Simulation summary

crystal & space group & system & theory & remark & ionization energy [eV] & measured \\
\hline
ScAlN$_2$ & R$\bar{3}$m, no. 166 & (11$\bar{2}$0) surface, 7.6 Å thick & PBEsol & - & 3.72 & - \\
Mg$_3$H$_2$Cl$_4$ & I4/mmm, no. 139 & (100) surface, 14.6 Å thick & PBEsol & - & 7.34 & - \\
TlGaPAs & P3m1, no. 156 & (11$\bar{2}$0) surface, 8.2 Å thick & LDA & - & 5.20 & - \\
WMoO$_6$ & Pm, no. 6 & 2D form, 1L & vdW-DF-C09 & doubtful & 7.97 & - \\
BiSbSeTe$_2$ & P2/m, no. 10 & 2D form, 1L & r2SCAN+D3(BJ) & - & 5.29 & - \\
MoSSe & Imm2, no. 44 & 2D form, layer count 2 & PBE+D3(BJ) & - & 5.18 & - \\
Al4TeSeS2 & - & sheet & LAK & doubtful & 5.58 & - \\
Cu$_2$GaAlO$_4$ & P$\bar{3}$m1, no. 164 & (11$\bar{2}$0) surface, 4.4 Å thick & r2SCAN+D3(BJ)-ATM & - & 4.64 & - \\
orthorhombic indium monosulfide & - & (001) surface, 7.9 Å thick & PBEsol & - & 5.56 & - \\
wurtzite zinc sulfide & - & (10$\bar{1}$0) surface, 13.1 Å thick & PBEsol & - & 5.96 & ZnS (phase not stated): ionisation energy 7.5 eV (photothreshold) \\
In$_2$PSb & - & thin (11$\bar{2}$0)-oriented layer, approximately 9 Å thick, {110} in cubic notation & PBEsol & - & 4.87 & - \\
Na$_5$LiC$_6$ & Imm2, no. 44 & (010) surface, 6.1 Å thick & r2SCAN+D3(BJ)-ATM & - & 4.85 & - \\
2H-silicon carbide & P6$_3$mc, no. 186 & (10$\bar{1}$0) surface, H-capped slab of thickness 16.1 Å & PBE+D3(BJ) & - & 4.93 & - \\
W$_4$S$_3$O$_5$ & Cm, no. 8 & 2D form, 1L & HSEsol & doubtful & 5.82 & - \\
SiGe & Pmma, no. 51 & (100) surface, H-capped slab of thickness 9.9 Å & r²SCAN & - & 4.70 & - \\
fluorite CdF2 & Fm-3m & (111) surface, 9.5 Å film & PBE & - & 8.29 & CdF2 (Fm-3m): ionisation energy 11.7 eV (photoemission threshold, Ar-sputtered and annealed surface, UPS) \\
Li2PdH4 & I4/mmm & (101) surface, 11.0 Å film & LDA & - & 5.59 & - \\
GaAl$_4$P$_3$As$_2$ & R3m, no. 160 & (11$\bar{2}$0) surface, 3.9 Å thick & PBEsol & - & 5.75 & - \\
BiSb$_3$Se$_3$Te$_3$ & Cm, no. 8 & 2D form, layer count 2 & LDA & doubtful & 5.26 & - \\
zirconium nitride chloride & - & 2D form & PBEsol & - & 6.47 & - \\
wurtzite cadmium telluride & - & (10$\bar{1}$0) surface, 16.2 Å thick & PBEsol & - & 5.32 & CdTe (phase not stated): ionisation energy 5.78 eV (p-type, quoted as hole affinity) \\
Pb4SnS2Te3 & R-3m & (11-20) surface, 4.4 Å film & HSE03 & - & 5.01 & - \\
silica & Pna2$_1$, no. 33 & (100) surface, 10.2 Å thick & PBEsol & - & 6.91 & SiO2 (amorphous): ionisation energy 9.4 eV \\
BiSbS$_3$ & C2/m, no. 12 & 2D form, layer count 2 & PBE+D3(BJ) & - & 5.75 & - \\
Ga3AlN4 & Cm & (010) surface, 7.9 Å film & HSE06@PBE & - & 6.66 & - \\
cubic indium nitride & - & (110) surface, 3.6 Å thick & LDA & - & 5.81 & - \\
Si$_3$Ge$_2$Sn & Imm2, no. 44 & (010) surface, H-capped slab of thickness 8.1 Å & PBE & - & 4.21 & - \\
beta-Ge3N4 & P63/m & (0001) surface, 6.2 Å film & PBE+D3 & - & 5.99 & - \\
Mo3WS4Se4 & - & sheet & PBE & doubtful & 5.95 & - \\
Ge$_2$SbAuTe$_5$ & P3m1, no. 156 & (11$\bar{2}$0) surface, 4.3 Å thick & PBE & - & 4.27 & - \\
Mo2SeS2Te & - & sheet & PBE & doubtful & 5.10 & - \\
YTeF & P4/nmm & (100) surface, 8.1 Å film & LDA & - & 5.21 & - \\